DFT results

[DFT (r2SCAN)] HfO2: the (−111) surface of monoclinic HfO2 with 4 H added and 1 O removed, structure 9a81ba: E − E_start = -2.15 eV
[PBEsol] SiO2: α-quartz with 1 O and 1 H added, in charge state +1, structure f11fc7: E − E_start = -0.10 eV
[PBEsol] Si: silicon with 1 Sb added and 3 Si removed, in charge state +1, structure 72db54: E − E_start = -0.65 eV
[DFT (r2SCAN)] GaN: GaN with 2 Mg added, and 2 Ga and 1 N removed, in charge state −1, structure 9c34e3: E − E_start = -0.88 eV